formula & symmetry & case & functional & remark & result \\
\hline
4H-SiC & No. 186 & substitutional Fe impurity at the Si site, 4H, Si(h) site, charge state -1, 5 unpaired electrons & r2SCAN + T-matrix & not checked against measurements; the defect's scattering is probably a little low; a charged defect's resonance can depend on the cell's size; leaves out scattering by the defect's spin or reorientation & lowest resonant phonon-scattering frequency, sharp or broad, from the scattering phase shifts 6.5 THz \\
rearranged bare-surface C54-TiSi$_2$(001) with 0.6 S atoms per nm² adsorbed & - & 1.57 nm² surface cell & r2SCAN+rVV10 & a rebuilt layer, which a real surface needn't reach & E$_{vac}$ − E$_F$ 4.53 eV; work function change relative to the unmodified surface 0.03 eV \\
Si–H bond-breaking reaction of Si(SiH$_3$)$_3$–H, a cluster model for Si, with F⁻(aq) & - & without additional explicit water molecules, etchant 1 mol L⁻¹, associative route & DLPNO-CCSD(T)/CBS//B3LYP-D4 plus ωB97M-V/SMD solvation & this method missed its lab check; no saddle was found, so a constrained structure stands in for it; in ωB97M-V/SMD it lies below a neighboring minimum, so is no barrier from that side; with so few waters the separated reactants lie too high, so the etchant seems too reactive & Gibbs energy at 25 °C of the second transition state, where the silicon–hydrogen bond breaks, referenced to infinitely separated reactants 69.5 kJ mol⁻¹ \\
amorphous SnO2 & - & one Ar atom, at one cell's bottleneck, in a ring of 5 Sn and 5 O atoms, centred 1.63 Å from the nearest atom of the undisturbed glass, closest contact Ar to O 2.40 Å & r2SCAN+rVV10 & not checked against measurements; a learned potential made the glass; bonds of the glass change & E$_a$ for permeation (highest transition state on the easiest route through the glass vs. the free gas) 4.37 eV; diffusion barrier (highest point on the lowest-barrier path through the glass, relative to the lowest-energy site) 4.29 eV; zero-point energy (ZPE) correction to the energy barrier for permeation 0.03 eV \\
Si–O bond cleavage in Si(OSiH$_3$)(OH)$_2$-OSiH$_3$ (a cluster model of SiO$_2$) by OH⁻ in aqueous solution & - & without additional explicit water molecules, etchant 1 mol L⁻¹, associative route & LC-ωPBE-D3(BJ)/SMD//B3LYP-D4 & this method missed its lab check; with so few waters the separated reactants lie too high, so the etchant seems too reactive & G$_{rel}$ of the reactant complex (RC) at 25 °C, with the infinitely separated reactants set to zero -52.8 kJ mol⁻¹; Gibbs energy of activation for TS1 measured from the separated reactants (Si-O formation and H transfer, 25 °C) 8.5 kJ mol⁻¹; Gibbs free energy of the intermediate (adduct) relative to the separated reactants at 25 °C -45.9 kJ mol⁻¹; Gibbs energy at 25 °C of the second transition state, where the silicon–oxygen bond breaks, referenced to infinitely separated reactants -17.3 kJ mol⁻¹; relative Gibbs energy of the post-reaction complex (25 °C, separated reactants as zero) -45.0 kJ mol⁻¹ \\
bond scission of adsorbed OCHCH$_2$CO that gives CHCH$_2$CO* and O* on iridium (100) & - & - & harmonic transition-state theory on r2SCAN+rVV10//rev-vdW-DF2 & the same calculation in rev-vdW-DF2 missed its lab check on barriers & log10(k$_f$/s⁻¹) at 200 °C 6.7; log10(k$_f$/s⁻¹) at 300 °C 7.8; log10(k$_f$/s⁻¹) at 400 °C 8.6; log10(k$_{rev}$/s⁻¹) at 300 °C, per site at unit coverages 4.9 \\
amorphous In-Zn oxide (In:Zn = 1:3) & - & In atom (bonded to 5 O; 3.21 Å from the defect) at an O vacancy with one H 2.4 Å away (charge -1; as H on metal; the missing O was bonded to 1 In and 3 Zn; the metals nearest to the vacant site are In at 1.7 Å, Zn at 1.8 Å, Zn at 2.0 Å, Zn at 2.3 Å and In at 3.3 Å) & DFT (r2SCAN) & such values missed their lab check, which had only other elements; a learned potential made the glass; it may ionize in a larger cell; metals trap two of the electrons, and in HSE06 such forms are almost never as stable as charge +1 & ¹¹⁵In C_Q 106 MHz; quadrupolar asymmetry parameter η$_Q$ 0.71 \\
reaction SiH3Cl* → SiH3* + Cl* on Si-terminated PtSi(011) (axes b < a < c) precovered with 3.8 CH3 per nm² & - & surface cell area 1.58 nm² & harmonic transition-state theory on optB88-vdW//rev-vdW-DF2 & the same calculation in rev-vdW-DF2 missed its lab check on clean surfaces' barriers & log10(k$_f$/s⁻¹) at 200 °C 5.7; log10(k$_f$/s⁻¹) at 300 °C 6.7; log10(k$_f$/s⁻¹) at 400 °C 7.5; log10(k$_{rev}$/s⁻¹) at 300 °C, per site at unit coverages -4.3; log₁₀ of the reaction probability per gas-surface collision at 300 °C, without blocking by the layer -4.5 \\
pseudomorphic Si0.5Ge0.5 on Si(001) & - & Si atom (bonded to 4 Si at 2.34 to 2.36 Å; 3.9 Å from the defect's centre; 3.4 Å into the Si from the interface) at a Si vacancy (charge 0; 3.4 Å into the Si from the interface) in a stack & hybrid DFT (HSE06) & one small model of the interface & IAO-derived net atomic charge q(Si) in the ground state 0.00 e \\
wet-etch step in which HF in water breaks the Si-O bond of the SiO$_2$ cluster model SiF$_3$-OSiH$_3$ & - & extra explicit waters: 2, etchant: 1 M, mechanism: associative & r2SCAN-D4/SMD//B3LYP-D4 & this method missed its lab check & relative Gibbs energy of the post-reaction complex (25 °C, separated reactants as zero) 9.4 kJ mol⁻¹ \\
bare m-HfO$_2$(001) surface & - & Zr atom (bonded to 4 Cl, and to 2 O of the surface) of intact adsorbed ZrCl4, 0.95 nm⁻² coverage & PBEsol ΔSCF on r2SCAN+rVV10 geometries & its lab check passed, but had no case like this; the surface is metastable, as it has a lower form; partly dissociated, with a bond stretched by over 18%; its calibration, in a metal, may not carry over; a bond of the surface opens; less sure for a transition metal in a compound & BE(Zr 3d5/2) relative to E$_{vac}$ of the surface prior to adsorption (single-line experimental calibration) 187.21 eV \\
amorphous 2:3:1 indium-gallium-zinc oxide & - & In atom (bonded to 6 O; 2.92 Å from the defect) at interstitial H (charge +1; as a hydroxyl; nearest metals Ga at 2.3 Å, In at 2.6 Å, In at 2.7 Å, In at 2.9 Å and In at 2.9 Å) & HSE06 on r2SCAN geometries & such values missed their lab check, which had only other elements; a learned potential made the glass & ¹¹⁵In C_Q -218 MHz \\
Si(100)-(2×1) surface made up of H–Si–Si–OH dimers with all OH groups on one side of the row & - & band of the rock of CH3 bonded to C (mixed with the C-C stretch of CH3 bonded to C; N-C stretch of CH2 bonded to C and N; the 2nd highest in wavenumber of 3 such; one mode per cell) at the reacting site after the step O-H* + Hf(NEtMe)4 → O-Hf(NEtMe)3* + HNEtMe, cell area 1.2 nm² & r2SCAN+rVV10 & the product may have lower forms & harm. freq. 903 cm⁻¹; harmonic frequency with H replaced by D 733 cm⁻¹ \\
cubic diamond (C) & - & substitutional Rh dopant, N↑ − N↓ equivalent to 0 μB at q = +1 and 1 μB at q = 0 & DD-r2SCAN & such values missed their lab check & relaxation energy in charge state +1, from the equilibrium geometry of charge state 0 0.34 eV; mean number of phonons emitted (Huang–Rhys factor) on relaxing in charge state +1 from the charge 0 geometry 8.9; effective phonon energy at charge +1, +1/0 configuration coordinate 38 meV; relaxation energy in charge state 0, from the equilibrium geometry of charge state +1 0.32 eV; mean number of phonons emitted (Huang–Rhys factor) on relaxing in charge state 0 from the charge +1 geometry 8.8; effective phonon energy at charge 0, +1/0 configuration coordinate 36 meV \\
fluorinated wurtzite ZnO(10-10), with 11.9 F per nm² & - & band of the antisymmetric Zn-F stretch of F bonded to three Zn (mixed with the skeletal bend at Zn bonded to four F and O; skeletal bend at Zn bonded to two F and two O; 10 modes per cell), 1.3 nm² cell & DFT (PBEsol) & such values missed their lab check in r2SCAN+rVV10; less sure, as it couples to atoms that were held & intensity-weighted average harmonic wavenumber 359 cm⁻¹ \\
Ge–Ge bond scission by OH⁻ in water for the germanium model cluster GeH$_2$(GeH$_3$)–GeH$_3$ & - & 6 additional explicit water molecules, 1 M etchant, direct pathway without adduct formation & r2SCAN-D4/SMD//B3LYP-D4 & this method missed its lab check; the change with temperature is unreliable; ωB97M-V's barriers for Ge and SiGe are far above those from measured etch rates & log10 of the reaction rate per bond in 1/s from the Eyring equation at 80 °C with 1 M etchant -3.3 \\